Calculations on the reaction O-H* + HfCl4 → O-HfCl3* + HCl at a full inhibitor layer of ethanol (bound by EtOH + OH* → C2H5O* + H2O; 4.1 per nm²), less one molecule per cell, on amorphous TiO2 with 4.1 OH per nm² (1.46 nm² cell, gas at 10 Pa) with transition-state theory on ωB97M-V//r²SCAN+rVV10 (remark: not checked against measurements; from a constrained structure, not a true saddle; one patch of a glass that a learned potential made; the products lie above the transition state; with estimated vibrations) yield a log10 of the net turnover frequency in s⁻¹ at 150 °C, neglecting competing reactions of -1.0, a log10 of the net turnover frequency in s⁻¹ at 250 °C, neglecting competing reactions of 2.2 and a log10 of the net turnover frequency in s⁻¹ at 350 °C, neglecting competing reactions of 3.9.
With r²SCAN+rVV10, we obtain for one triplet O2 molecule in SiN:H (amorphous, H content 20 at.%, model Si₄₄N₆₂H₂₆) (at one cell's lowest site, centred 2.13 Å from the nearest atom of the undisturbed glass, closest contact O to H 2.15 Å, at rest) (remark: the glass is a bond-switching model; the search can miss sites where the gas takes an electron or reacts) a molecular Bader charge of -0.09 e, an on-molecule spin as a fraction of the free-molecule spin (S/S_free) of 0.97, a molecular bond length of 1.229 Å, a max. atomic displ. (host atoms) of 0.18 Å and a ΔE_strain of the amorphous host of 0.07 eV.
With PBE0-D3(BJ)//ωB97X-D3(BJ), we obtain for the gas-phase dissociation SbH2(NHMe) → SbH(NHMe) + H (remark: not checked against measurements) an energy required to break the bond at T = 0 K of 2.59 eV.
Calculations on P21/c ZrO₂ with 9.38% of the cations replaced by Sr, charge-balanced by O vacancies at 4.69% site concentration (stress-free, one quasi-random Zr29Sr3O61 cell) with r²SCAN+rVV10 (remark: not checked against measurements) yield a total energy difference with respect to the polar Pca2_1 polymorph of -9.7 meV per formula unit.
With scalar-relativistic r²SCAN, we obtain for a two-atom system of uncharged Li and Na in free space (lowest electronic state found) a highest occupied molecular orbital energy at a separation of 1.2 Å of -3.92 eV, a highest occupied molecular orbital energy at a separation of 1.3 Å of -3.86 eV, a highest occupied molecular orbital energy at a separation of 1.4 Å of -3.81 eV, a highest occupied molecular orbital energy at a separation of 1.5 Å of -3.76 eV, a highest occupied molecular orbital energy at a separation of 1.6 Å of -3.71 eV and a highest occupied molecular orbital energy at a separation of 1.8 Å of -3.61 eV.
Calculations on Ir on Nb's site in amorphous NbN (mean over sites) with r2SCAN meta-GGA (remark: not checked against measurements; a learned potential made the glass; some hops end in hardly any well; some hops don't start from their lowest state; sites were chosen for an easy hop of the host's atom) yield an energy barrier for hopping into an adjacent Nb vacancy of 1.25 eV.
Calculations on the gas-phase reaction TaF4(NH2) → TaF3(NH2) + F with PBE0-D3(BJ) yield a reaction enthalpy for bond cleavage at 298 K of 587.6 kJ/mol and a reaction entropy ΔS_r (298 K, 1 bar) of 158 J/(mol K).
Calculations on gaseous HfS (name: hafnium monosulfide) with ωB97X-D3(BJ) yield an E_ZPE of 0.035 eV and a harmonic vibrational frequency of 560 cm-1.
Calculations on the reaction C5HF6O2* + H2 → Hhfac + H* at a full inhibitor layer of hexafluoroacetylacetone (enol) (bound by Hhfac → C5HO2F6* + ½ H2; 2.5 per nm²) on Ru(0001) (clean surface) (1.57 nm² cell, gas at 10 Pa) with transition-state theory on rev-vdW-DF2//r²SCAN+rVV10 (remark: r2SCAN+rVV10 missed its lab check on layers' densities and losses; the adsorbed molecule has a nearly broken bond; the loss may only thin the layer; with estimated vibrations) yield a log10 of the net turnover frequency in s⁻¹ at 150 °C, neglecting competing reactions of -4.0, a log10 of the net turnover frequency in s⁻¹ at 250 °C, neglecting competing reactions of -1.3, a log10 of the net turnover frequency in s⁻¹ at 350 °C, neglecting competing reactions of 0.2 and a log10 of the net turnover frequency in s⁻¹ at 450 °C, neglecting competing reactions of 0.7.
Calculations on the reaction SiH2F* → SiH2* + F* on Mo(110) with optB88-vdW//rev-vdW-DF2 (remark: the same calculation in rev-vdW-DF2 missed its lab check) yield an E_TS − E_IS, with the adsorbed reactant as initial state of 0.71 eV.
With r²SCAN+rVV10//rev-vdW-DF2, we obtain for Me-amd adsorbed on Al-terminated RuAl(100) (Me-amd: N,N'-dimethylacetamidinate) (remark: the same calculation in rev-vdW-DF2 missed its lab check) a formation energy referenced to gas-phase CH₄, NH₃ and H₂ of 2.67 eV.
With LAK on r²SCAN geometries, we obtain for an O atom (bonded to 2 Ga and 1 Zn; 2.50 Å from the defect) at interstitial H (charge -1; as a hydroxyl; nearest metals Zn at 2.5 Å, In at 2.8 Å, Ga at 2.9 Å, In at 2.9 Å and Ga at 3.5 Å) in low-density a-InGaZnO₄ model with ρ = 4.75 g·cm⁻³ (remark: such values missed their lab check; a learned potential made the glass; it may ionize in a larger cell; metals trap two of the electrons, and in HSE06 such forms are almost never as stable as charge +1; includes a lasting rearrangement of the glass) an oxygen-17 quadrupolar coupling C_Q of 3.12 MHz.